Pt8Cu3AgGa4 (Immm), at 5 GPa | CHGNet 0.3.0 (machine-learned potential) | average volume per atom 14.3 Å³ per atom
NbRuCo₄ (F4̄3m, No. 216) | PBEsol+DMFT | largest paramagnetic-state d-shell local moment at long times 0.513 μB | largest instantaneous d-electron local moment 1.741 μB | mass enhancement m*/m 1.681